DFT results

HISS run on triclinic CaSn2S5 (P-1), (110)-oriented surface, 7.7 Å film finished: electron affinity = 5.31 eV
r²SCAN+D3(BJ) run on monoclinic HfVS2Se2 (Pm) finished: mean spacing of the layers = 5.963 Å
hybrid DFT (HSE06) run on tetragonal Sr2MgPd3Ge4 (P-4m2), neutral Mg-on-Pd antisite defect (Mg_Pd) (5-fold site), 30-atom cell finished: density of states within about 0.4 eV of the Fermi level = 0.383 states/eV per atom
optB88-vdW run on D1a WNi4, Mo dopant on a W site (Mo_W), 16.7% Mo finished: density of states within about 0.4 eV of the Fermi level = 1.010 states/eV per atom